HSE06 hybrid DFT gives MoRh₆Ga in P4/mmm, tetragonal (+1.2% strain applied along the [100] axis) a DOS within ~0.2 eV of EF of 0.406 states/eV per atom, a strain energy per atom of 2.326 meV/atom and an applied uniaxial stress (σ > 0 for tension) of 4.456 GPa.
GAM gives Y₂ScInAs₄ in I4̄m2, tetragonal a DOS within ~0.2 eV of EF of 0.196 states/eV per atom.
DFT-LDA predicts that Fe3C in P6322 (-0.75% biaxial strain in the (0001) plane) has a DOS within ~0.2 eV of EF of 0.851 states/eV per atom, a spin polarization around the Fermi energy of -32.64 % and a maximum spin magnetic moment on a single atom of 1.672 Bohr magnetons.
vdW-DF predicts that Y₂NP in P4/nmm, tetragonal (pressure: 2 GPa) has a DOS within ~0.2 eV of EF of 0.072 states/eV per atom.
HISS gives NiAg₂CuSn₄ in C2/m, monoclinic a DOS within ~0.2 eV of EF of 0.273 states/eV per atom.
mBEEF gives GeSb in R3m a DOS within ~0.2 eV of EF of 0.063 states/eV per atom.
HSE06 hybrid DFT gives HfZrNi₂Si₄ in P4mm, tetragonal (pressure: 6 GPa) a DOS within ~0.2 eV of EF of 0.407 states/eV per atom.
mBEEF gives TiAl3-type VPd₃ a DOS within ~0.2 eV of EF of 0.876 states/eV per atom, a mean Fermi velocity ⟨vF⟩ of 3.374 10⁵ m/s, a spin polarization around the Fermi energy of 31.32 % and a maximum spin magnetic moment on a single atom of 1.848 Bohr magnetons.
WC gives TiAgAl₃ in P3m1, trigonal a DOS within ~0.2 eV of EF of 0.641 states/eV per atom.
DFT-LDA gives Hf₂Zr₃N₄ in P3̄m1, trigonal (under biaxial strain of -1.5% in the (0001) plane) (remark: doubtful: the average over energy may be far from the value at the Fermi level itself, and can even change the other way) a DOS within ~0.2 eV of EF of 0.431 states/eV per atom.
r2SCAN meta-GGA predicts that IrRu₄Ag in P3m1, trigonal (keeping the IrCo₄Ag lattice) has a DOS within ~0.2 eV of EF of 0.736 states/eV per atom, a polycrystalline shear modulus in the Voigt-Reuss-Hill approximation of 198.7 GPa, a Young's modulus E in the Hill approximation of 524.9 GPa, an elastic stiffness coefficient c11 of 825.6 GPa, an elastic stiffness coefficient c12 of 336.5 GPa and an elastic stiffness coefficient c13 of 307.1 GPa.
r2SCAN meta-GGA predicts that Ta₂W₆NbMo in Amm2, orthorhombic has a DOS within ~0.2 eV of EF of 0.420 states/eV per atom.
HSE06 hybrid DFT gives Co3Fe2Pt in P3m1 a DOS within ~0.2 eV of EF of 0.378 states/eV per atom, a spin polarization around the Fermi energy of -40.27 % and a maximum spin magnetic moment on a single atom of 3.368 Bohr magnetons.
vdW-DF3-opt2 gives ordered HfS₁.₅Te₀.₅ in P3m1, trigonal (keeping the Pt₂S₃Te lattice) a DOS within ~0.2 eV of EF of 0.233 states/eV per atom.
optB88-vdW predicts that ScTaPt₄Ga₂ in P6̄m2, hexagonal has a DOS within ~0.2 eV of EF of 0.462 states/eV per atom.
EV93 predicts that NbV5 in Cmmm (-1.5% biaxial strain in the (001) plane, other dimensions held) has a DOS within ~0.2 eV of EF of 1.645 states/eV per atom.
r2SCAN-L gives Nb₆AgHg₃ in Amm2, orthorhombic a DOS within ~0.2 eV of EF of 0.579 states/eV per atom.
SCAN predicts that Cr₂Ru in Fd3̄m, cubic (pressure: 1.5 GPa) has a DOS within ~0.2 eV of EF of 0.725 states/eV per atom.
GGA-PBEsol gives NiIr₂Cu₅ in Pmmm, orthorhombic (keeping the NiAg₂Cu₅ lattice) a DOS within ~0.2 eV of EF of 1.068 states/eV per atom.
GGA-PBEsol predicts that TiNb₂Si₂ in P4/mbm, tetragonal (under biaxial strain of -1.5% in the (001) plane) has a DOS within ~0.2 eV of EF of 0.279 states/eV per atom, a strain energy per atom of 8.425 meV/atom and a mean in-plane stress σ∥ (positive = tensile) of -6.056 GPa.
DFT-LDA gives SrPd2B2 in Fddd a DOS within ~0.2 eV of EF of 0.446 states/eV per atom.
MS0 gives Ag₆Sn in R3̄m, rhombohedral a DOS within ~0.2 eV of EF of 0.262 states/eV per atom.
DFT-LDA gives YNi₂P₂ in P4/nmm, tetragonal (keeping the YIr₂P₂ lattice) a DOS within ~0.2 eV of EF of 0.401 states/eV per atom.
r2SCAN meta-GGA predicts that PtNiAg₂Al₆ in Amm2, orthorhombic has a DOS within ~0.2 eV of EF of 0.211 states/eV per atom.
optPBE-vdW gives TaTiNbMo₅ in I4mm, tetragonal a DOS within ~0.2 eV of EF of 0.678 states/eV per atom.
GGA-PBEsol gives kravtsovite (PdAg₂S) a DOS within ~0.2 eV of EF of 0.152 states/eV per atom.
r2SCAN meta-GGA gives Ti₂FePtCo₂Al₂ in P4̄m2, tetragonal a DOS within ~0.2 eV of EF of 0.331 states/eV per atom, a spin polarization around the Fermi energy of 97.46 % and a maximum spin magnetic moment on a single atom of 1.198 Bohr magnetons.
DFT-LDA gives TaVSSe₃ in P3m1, trigonal a DOS within ~0.2 eV of EF of 0.659 states/eV per atom, a maximum spin magnetic moment on a single atom of 0.039 Bohr magnetons and a spin polarization around the Fermi energy of -4.37 %.
DFT-LDA gives Pu2Pt2Sn in P4/mbm a DOS within ~0.2 eV of EF of 2.970 states/eV per atom, a spin polarization around the Fermi energy of 85.76 % and a maximum spin magnetic moment on a single atom of 4.606 Bohr magnetons.
r2SCAN meta-GGA predicts that Hf₆C in P3̄1m, trigonal has a DOS within ~0.2 eV of EF of 0.580 states/eV per atom.
r2SCAN meta-GGA predicts that CoPdGeSi3 in R3m has a DOS within ~0.2 eV of EF of 0.213 states/eV per atom, a polycrystalline shear modulus in the Voigt-Reuss-Hill approximation of 36.65 GPa, a Young's modulus E in the Hill approximation of 101.5 GPa, an elastic stiffness coefficient c11 of 218.1 GPa, an elastic stiffness coefficient c12 of 99.46 GPa and an elastic stiffness coefficient c13 of 137.4 GPa.
GGA-PBEsol gives Sc5SeTe4 in R-3m a DOS within ~0.2 eV of EF of 0.694 states/eV per atom, a polycrystalline shear modulus in the Voigt-Reuss-Hill approximation of 33.60 GPa, a Young's modulus E in the Hill approximation of 87.42 GPa, an elastic stiffness coefficient c11 of 115.6 GPa, an elastic stiffness coefficient c12 of 40.89 GPa and an elastic stiffness coefficient c13 of 61.94 GPa.